- Ga2AlSb2As (space group Imm2): PET-OMat-S (machine-learned potential) modulus of rigidity (Hill average) 31.35 GPa, Young's modulus (Voigt–Reuss–Hill average) 77.73 GPa, VRH Poisson's ratio 0.240, hardness (Vickers, empirical estimate) 4.733 GPa, longitudinal wave velocity of the polycrystalline aggregate 4.353 km s⁻¹, transverse elastic wave velocity in the polycrystal 2.547 km s⁻¹
- Ti3Zn (space group P63/mmc): r2SCAN electronic DOS in a window of about ±0.2 eV centered on the Fermi energy 1.349 states/eV per atom